Computed values

According to OFR2, GeSiC (space group I-4m2) (-1.5% biaxial strain in the (001) plane) has a near-Fermi-level density of states (DOS, window half-width ≈ 0.2 eV) of 0.193 states/eV per atom.

According to GGA-PBEsol, HgSnSTe (space group I-4m2) (on the lattice of PbSnSTe) has a near-Fermi-level density of states (DOS, window half-width ≈ 0.2 eV) of 0.323 states/eV per atom.

At the DFT-LDA level, Cu3Ag5 (space group I4mm, #107) (uniaxial strain ∥ [100]: -1%) shows a near-Fermi-level density of states (DOS, window half-width ≈ 0.2 eV) of 0.252 states/eV per atom.

At the GGA-PBEsol level, NiPt2Fe3Mn2 (space group Pmm2, #25) (remark: not the ground state; doubtful: it relaxed to a cell whose proportions differ from the given one's by over 8%) shows a near-Fermi-level density of states (DOS, window half-width ≈ 0.2 eV) of 1.312 states/eV per atom, a spin polarisation in the vicinity of the Fermi level of -15.21 % and a highest spin magnetic moment among all atomic sites of 2.925 μB.

According to GGA-PBEsol, Ni6PtGe (space group P-6m2, #187) (ferromagnetic order) has a near-Fermi-level density of states (DOS, window half-width ≈ 0.2 eV) of 1.526 states/eV per atom, a spin polarisation in the vicinity of the Fermi level of -39.32 % and a highest spin magnetic moment among all atomic sites of 0.300 μB.

According to r²SCAN+rVV10, Mo3V2Nb4 (space group P-3m1, #164) (under biaxial strain of -2% in the (0001) plane) has a near-Fermi-level density of states (DOS, window half-width ≈ 0.2 eV) of 1.048 states/eV per atom.

According to r²SCAN, Al5CoPt4 (space group P4/mmm, #123) has a near-Fermi-level density of states (DOS, window half-width ≈ 0.2 eV) of 0.307 states/eV per atom, a spin polarisation in the vicinity of the Fermi level of 4.64 % and a highest spin magnetic moment among all atomic sites of 1.096 μB.

At the DFT-LDA level, TiNi5Co (space group I4mm, #107) shows a near-Fermi-level density of states (DOS, window half-width ≈ 0.2 eV) of 1.502 states/eV per atom, a spin polarisation in the vicinity of the Fermi level of -53.85 % and a highest spin magnetic moment among all atomic sites of 1.572 μB.

According to DFT-LDA, W2Cr3 (space group C2/m, #12) has a near-Fermi-level density of states (DOS, window half-width ≈ 0.2 eV) of 0.676 states/eV per atom.

According to r²SCAN, InZn2Rh3 (space group P4/mmm, #123) has a near-Fermi-level density of states (DOS, window half-width ≈ 0.2 eV) of 0.373 states/eV per atom, a Voigt–Reuss–Hill shear modulus of 83.18 GPa, a VRH Young's modulus of 217.3 GPa, a C11 of 262.8 GPa, a C12 of 145.6 GPa and a C13 of 147.6 GPa.

At the BEEF-vdW level, Y2FeO4 (space group I4/mmm) shows a near-Fermi-level density of states (DOS, window half-width ≈ 0.2 eV) of 0.316 states/eV per atom, a spin polarisation in the vicinity of the Fermi level of -56.91 % and a highest spin magnetic moment among all atomic sites of 2.442 μB.

According to vdW-DF-cx, Zn4N (space group Pm-3m) has a near-Fermi-level density of states (DOS, window half-width ≈ 0.2 eV) of 0.314 states/eV per atom, a Voigt–Reuss–Hill shear modulus of 33.92 GPa, a VRH Young's modulus of 92.01 GPa, a C11 of 147.0 GPa, a C12 of 86.60 GPa and a C44 of 36.66 GPa.

According to GGA-PBEsol, LiPtSr2 (space group R3m, #160) has a near-Fermi-level density of states (DOS, window half-width ≈ 0.2 eV) of 0.662 states/eV per atom.

According to BEEF-vdW, Li3Ni7 (space group C2/m, #12) has a near-Fermi-level density of states (DOS, window half-width ≈ 0.2 eV) of 0.985 states/eV per atom, a spin polarisation in the vicinity of the Fermi level of -58.27 % and a highest spin magnetic moment among all atomic sites of 0.536 μB.

At the vdW-DF-C09 level, Sn3Au3AgIn2 (space group P3m1, #156) (remark: doubtful) shows a near-Fermi-level density of states (DOS, window half-width ≈ 0.2 eV) of 0.302 states/eV per atom.

At the r²SCAN level, PtCoU2Ge (space group Pmc21, #26) shows a near-Fermi-level density of states (DOS, window half-width ≈ 0.2 eV) of 0.978 states/eV per atom, a spin polarisation in the vicinity of the Fermi level of 26.33 % and a highest spin magnetic moment among all atomic sites of 1.799 μB.

According to WC, CuPt5 (space group Cmmm, #65) (lattice parameters set to Pt5Au values) has a near-Fermi-level density of states (DOS, window half-width ≈ 0.2 eV) of 1.132 states/eV per atom.

At the LDA+SOC level, Ni3Pd2Co2 (space group C2/m, #12) shows a near-Fermi-level density of states (DOS, window half-width ≈ 0.2 eV) of 1.130 states/eV per atom, a highest spin magnetic moment among all atomic sites of 1.749 μB and a largest magnitude of the atomic orbital moment μ_L of 0.079 μB.

According to HSE, CuMo (space group R-3m, #166) has a near-Fermi-level density of states (DOS, window half-width ≈ 0.2 eV) of 0.578 states/eV per atom and an average electron speed at the Fermi level of 7.333 10⁵ m/s.

According to GGA-PBEsol, CoLaSi2 (space group Cmcm, #63) (lattice parameters set to LaRhSi2 values) has a near-Fermi-level density of states (DOS, window half-width ≈ 0.2 eV) of 0.634 states/eV per atom.

At the LDA (VWN) level, MnZr2 (space group I4/mmm, #139) shows a near-Fermi-level density of states (DOS, window half-width ≈ 0.2 eV) of 1.442 states/eV per atom and an average electron speed at the Fermi level of 2.337 10⁵ m/s.

At the GGA-PBEsol level, Ni2Pd (space group C2/m, #12) shows a near-Fermi-level density of states (DOS, window half-width ≈ 0.2 eV) of 1.622 states/eV per atom, a spin polarisation in the vicinity of the Fermi level of -80.52 % and a highest spin magnetic moment among all atomic sites of 0.737 μB.

According to GGA-PBEsol, BiTi2Nb2Sb (space group I4mm, #107) (lattice parameters set to Hf2Ti2BiSb values) has a near-Fermi-level density of states (DOS, window half-width ≈ 0.2 eV) of 0.903 states/eV per atom.

According to r²SCAN-L, TaAl2C2 (space group Immm, #71) (under an applied pressure of 4.5 GPa) has a near-Fermi-level density of states (DOS, window half-width ≈ 0.2 eV) of 0.370 states/eV per atom.